Task: estimate the transition-state theory on r2SCAN+rVV10 result for MoO2Cl2 adsorbed on (0001) face of 4H-SiC with a single OH on every outermost silicon (0.98 nm² cell) (remark: not checked against measurements; on the hexagonally stacked one of this polytype's two terraces).
Answer: log10(k_des/s⁻¹) for molecular desorption at 150 °C 12.4

Q: What does CCSD(T)//ωB97X-D3(BJ) give for the gas-phase dissociative electron attachment e⁻ + CF3CH2CH3 → CF3CH2CH2 + H⁻ (parent molecule: 1,1,1-trifluoropropane) (remark: not checked against measurements)?
A: The thermodynamic threshold (T = 0 K) is 3.63 eV.

Q: What does DD-RSH-CAM give for the point defect Ti_In in In3AlAs4 (space group P-43m) (an ordered alloy) (remark: unreliable, as a larger cell changes the relaxation energy greatly; this method missed its lab check on levels)?
A: The reorganization energy for electron capture by the q = +1 defect is 0.17 eV and the avg. phonon energy (e⁻ capture at q = +1) is 29 meV.

Q: What does HSE06 give for the point defect Mo_Zr in Pb2ZrTiO6 (space group R3m) (remark: the carriers may be the host's own; a charge may not be stable; a further charge may be stable)?
A: The q_min (lowest stable charge state) is -3 e.

Q: What does r2SCAN+rVV10 give for ClF3 over a complete fcc-hollow H adlayer on Ru(0001) (coverage 0.99 per nm², intact) (remark: not checked against measurements; at best metastable, as a reacted form is lower in r2SCAN+rVV10)?
A: The adsorption energy, defined as E(adsorbate/surface) − E(surface) − E(free adsorbate) is -0.50 eV.

Q: What does HSE06 give for Si substituting for C close to the interface of SiO2 with the polar 4H-SiC surfaces (3.0 Å into the 4H-SiC from interface 2, the C face, (000-1), of 4H-SiC against SiO2, at a site bonded to 4 Si) (remark: one site in one model; one charge is only metastable; this method missed its lab check)?
A: The thermodynamic charge-state transition energy (0/-2) measured from the valence band top of amorphous SiO2 is 5.69 eV and the Ec − E(0/-2), amorphous SiO2 is 1.78 eV.

Task: estimate the transition-state theory on rev-vdW-DF2//r2SCAN+rVV10 result for the reaction SiH3Cl(g) → SiH3* + Cl* (dissociative adsorption) at the two atoms of one dimer (bare Si and bare Si) on otherwise Cl-passivated Si(001)-(2 × 1) surface (2.36 nm² cell) (remark: r2SCAN+rVV10 missed its lab check on barriers).
Answer: base-10 logarithm of the forward reaction rate (s⁻¹ per vacant site) for the gaseous reactant at 1 Torr and 600 °C 4.2, base-10 logarithm of the forward reaction rate (s⁻¹ per vacant site) for the gaseous reactant at 1 Torr and 800 °C 3.8, base-10 logarithm of the forward reaction rate (s⁻¹ per vacant site) for the gaseous reactant at 1 Torr and 1000 °C 3.6, log10(kf/s⁻¹) at 400 °C starting from the adsorbed pre-reaction complex 10.6, log10(kf/s⁻¹) at 600 °C starting from the adsorbed pre-reaction complex 10.9 and log10(kf/s⁻¹) at 800 °C starting from the adsorbed pre-reaction complex 11.2

Q: What does r2SCAN give for tetragonal ZrO2 in P42/nmc with Al at 6.25% and Gd at 6.25% of the cation sites and O vacancies at 3.12% of the O sites for charge neutrality (stress-free, one quasi-random Zr28Al2Gd2O62 cell) (remark: not checked against measurements)?
A: The pseudocubic short-axis length is 5.090 Å, the pseudocubic lattice parameter bpc, with apc ≤ bpc ≤ cpc is 5.136 Å and the longest edge of the pseudocubic cell is 5.155 Å.

Q: What does TASK on r2SCAN geometries give for Mg-doped InP (F-43m, 6.1×10²⁰ cm⁻³, 3.12% of In sites substituted) (periodic array of neutral dopants, at the undoped r2SCAN+rVV10 lattice, no spin-orbit coupling) (remark: not checked against measurements)?
A: The VBM energy of the doped crystal relative to the pristine VBM, after alignment at the host cores is 0.034 eV, the Bloch character retained by the valence band edge is 99 %, the Mg character of the VBM is 0.2 %, the shift of the conduction band minimum on doping, referenced to the host atomic cores is 0.083 eV, the CBM spectral weight is 96 % and the projection of the CBM state onto Mg is 0.1 %.

Task: estimate the r2SCAN result for an O atom (bonded to 2 In, 1 Ga and 1 Zn; 2.87 Å from the defect) at interstitial H (charge -1; as H on metal; nearest metals Ga at 1.5 Å, Ga at 2.5 Å, Ga at 2.6 Å, Zn at 3.2 Å and Ga at 3.4 Å) in low-density non-crystalline InGaZnO4 (mass density 5.53 g/cm³) (remark: not checked against measurements; a learned potential made the glass; usually not the lowest form at this charge; includes a lasting rearrangement of the glass; without the cell's charged background, about 0.2 eV higher per unit of positive charge; with the core hole its sign may differ).
Answer: O 1s binding energy shift in the initial-state approximation, relative to the O mean in the pristine film 0.36 eV and O 1s binding energy shift without final-state effects, relative to the same atom in the absence of the defect 0.12 eV

Task: estimate the r2SCAN result for the complex of two aluminum atoms replacing two copper atoms in Cu (space group Fm-3m) (108-site supercell, 4.39 Å apart, on lattice sites 4.37 Å apart, sharing 2 host neighbours) (remark: this method missed its lab check on indium's pairs in Cu and Ag; may not be converged with the k-mesh).
Answer: binding energy of the complex (positive if association is favoured) -0.001 eV

Task: estimate the PBEsol result for Nd-substituted wurtzite AlN (33.3% cation-site substitution) (stress-free, one quasi-random Al32Nd16N48 cell).
Answer: vL along c at constant D 6.89 km/s

Task: estimate the r2SCAN+rVV10 result for a single Rh adatom at an Ag-substituted A-type step of Rh(111), with every second edge atom replaced by Ag (remark: this method missed its lab check on barriers; the adatom is metastable, as it's lower once it enters or rearranges the surface; the program warned about an electronic state; the slab's magnetism may be an artefact; the added element's arrangement is assumed).
Answer: energy barrier for an adatom at the upper step edge to hop down to the lower terrace 1.155 eV and step-descent barrier by exchange, from the upper step edge 0.377 eV

Q: What does r2SCAN+rVV10 give for the reaction NH2* + aniline → NHPh* + NH3 (surface group's replacement) on amorphous Si3N4 with 4.3 NH2 and 4.3 NH per nm² (1.16 nm² cell) (remark: one patch of a glass that a learned potential made)?
A: The vacuum-referenced highest occupied level of the unreacted slab is -4.52 eV and the slab LUMO energy relative to vacuum before the reaction step is -0.78 eV.

Task: estimate the transition-state theory on HSE06-D3(BJ)//r2SCAN+rVV10 result for the reaction [C5H7O2]* + MoO2Cl2 → Cl* + [C5H7O2]MoO2Cl* at a full inhibitor layer of acetylacetone (enol) (bound by Hacac + OH* → C5H7O2* + H2O; 2.0 per nm²), less one molecule per cell, on a-TiO2 with a surface OH coverage of 4.1 per nm² (1.46 nm² cell, gas at 10 Pa) (remark: not checked against measurements; one patch of a glass that a learned potential made; with estimated vibrations).
Answer: log10[k(400 °C)/s⁻¹] for the adsorbed precursor state reacting 4.9

Q: What does B2GP-PLYP-D3(BJ)//ωB97X-D3(BJ) give for the gas-phase dissociation NbI2 → NbI + I (remark: not checked against measurements; includes a large, rough spin-orbit shift)?
A: The BDE at 0 K is 3.66 eV.